Computed values

We ran TASK on V_N+F near the h-BN/1L-MoS₂ interface (1.8 Å into the h-BN from interface 1) (remark: one site in one model; shallow levels aren't counted; includes a wider rearrangement of the stack; its depth differs with its charge) and found that its thermodynamically stable charge state for a Fermi energy at the VBM of single-layer MoS₂ is 2 e and its equilibrium charge state (EF at the 1L-MoS₂ CBM) is 0.00 e. When Mo on Al's site near the interface of amorphous Al2O3 on monolayer MoS2 (2.9 Å into the amorphous Al2O3 from interface 1, at a site bonded to 4 O) is calculated with TASK (remark: one site in one model; shallow levels aren't counted), the thermodynamically stable charge state for a Fermi energy at the VBM of single-layer MoS₂ is 3 e and the equilibrium charge state (EF at the 1L-MoS₂ CBM) is 1 e. When an S vacancy with added H near the interface of amorphous HfO2 on monolayer MoS2 (1.5 Å into the monolayer MoS2 from interface 1) is calculated with TASK (remark: one site in one model; shallow levels aren't counted; the passivant doesn't stay bonded at the defect; its depth differs with its charge; a broken-symmetry spin state), the thermodynamically stable charge state for a Fermi energy at the VBM of single-layer MoS₂ is 1 e and the equilibrium charge state (EF at the 1L-MoS₂ CBM) is -1 e.